First-principles data

1. ZrP in No. 160, point defect V$_\text{P}$ (q = 0) (site 1 of 2), 28-atom supercell, P-rich conditions: SG4 (remark: doubtful: it includes the strain energy of another functional's geometry) formation energy 3.83 eV
2. Si6C in R3m, neutral Si-on-C antisite (site 1 of 2), 42-atom cell, Si-rich: PBEsol formation energy -0.22 eV
3. InAgMg$_2$Ba in No. 107, point defect V$_\text{Mg}$ (q = 0), 45-atom host supercell, chemical potentials taken from the elemental phases: PBEsol formation energy 1.14 eV
4. HfCu$_2$As$_2$ in No. 164, point defect Cu$_\text{Hf}$ (q = 0), 30-atom host supercell, chemical potentials taken from the elemental phases: PET-OMAD-S (machine-learned potential) formation energy 2.77 eV
5. Sc$_3$YC$_2$S$_2$ in No. 156, point defect V$_\text{S}$ (q = 0) (next to 6 Sc), 32-atom host supercell, chemical potentials taken from the elemental phases: r2SCAN formation energy 4.65 eV
6. SnGe$_{13}$ in No. 1, point defect V$_\text{Ge}$ (q = 0) (site 2 of 13), 28-atom supercell, Sn-rich conditions: PBEsol formation energy 2.30 eV
7. Ir$_3$MoTi$_4$ in No. 139, point defect Ir$_\text{Mo}$ (q = 0), 32-atom host supercell, chemical potentials taken from the elemental phases: r2SCAN formation energy 0.05 eV
8. Ga$_4$CdO$_7$ in No. 15, point defect V$_\text{Ga}$ (q = 0) (site 2 of 2), 24-atom host supercell, chemical potentials taken from the elemental phases: LDA (remark: doubtful: it includes the strain energy of another functional's geometry) formation energy 10.56 eV
9. Zr5Sb3 in P63/mcm, neutral Sb-on-Zr antisite (5-fold site), 48-atom cell, Sb-rich: SCAN+rVV10 (remark: doubtful: it includes the strain energy of another functional's geometry) formation energy -1.75 eV
10. La3Ru2 in R-3c, neutral H interstitial, 30-atom cell, La-rich: r2SCAN (remark: doubtful: the cells may differ in a second way, such as a distortion that only some of them made, so their differences needn't come from the stated change) formation energy -0.67 eV
11. CuIrCa$_2$N in No. 123, point defect V$_\text{Ca}$ (q = 0), 30-atom host supercell, chemical potentials taken from the elemental phases: SG4 (remark: doubtful: it includes the strain energy of another functional's geometry) formation energy 2.60 eV
12. Nb$_3$Ti$_5$C$_2$N$_6$ in No. 6, point defect V$_\text{C}$ (q = 0) (next to 4 Nb and 2 Ti), 32-atom host supercell, chemical potentials taken from the elemental phases: AM05 (remark: doubtful: it includes the strain energy of another functional's geometry) formation energy 0.62 eV
13. PtCo$_2$FeN in No. 123, point defect H$_\text{i}$ (q = 0), 30-atom host supercell, chemical potentials taken from the elemental phases: PBEsol formation energy 0.04 eV
14. Sn$_3$TiS$_2$Se$_6$ in No. 156, point defect Se$_\text{S}$ (q = 0) (site 2 of 2), 36-atom host supercell, chemical potentials taken from the elemental phases: r2SCAN+D3(BJ) formation energy 0.20 eV
15. In$_6$N$_2$P$_3$Sb in No. 6, point defect V$_\text{N}$ (q = 0) (site 2 of 2), 24-atom host supercell, chemical potentials taken from the elemental phases: MACE-MPA-0 (machine-learned potential) formation energy 0.31 eV
16. Hf2ZrTiSe8 in P1, neutral Se vacancy (site 8 of 8), 24-atom cell, from the pure elements: vdW-DF2 (remark: doubtful: it includes the strain energy of another functional's geometry) formation energy 3.13 eV